Computed values

Crystal & Symmetry & Case & Theory & Remark & Result \\
\hline
V$_8$Ir & I4/mmm & (100) face, 17.8 Å film & DFT-HSE06 & - & electron work function 3.84 eV \\
Zr$_2$NiGe$_2$ & C2/m & Fe-on-Ni substitution, 1 in 6 & DFT-r2SCAN & - & density of states within about 0.4 eV of the Fermi energy 0.505 states/eV per atom \\
MgCd2Zn2O5 & I-4m2 & neutral Li interstitial, 50-atom cell, from the pure elements & DFT-HSE06 & doubtful: it includes the strain energy of another functional's geometry & formation energy -1.03 eV \\
In$_2$Al$_5$P$_3$As$_4$ & R3m & Sn-on-P substitution (next to 4 Al), 1 in 9 & DFT-HSE06 & - & calculated largest E$_g$ near the Fermi energy 1.164 eV; calculated highest occupied to lowest unoccupied eigenvalue gap 0.219 eV; net spin magnetisation per cell 1 μB; maximum local spin moment 0.173 μB \\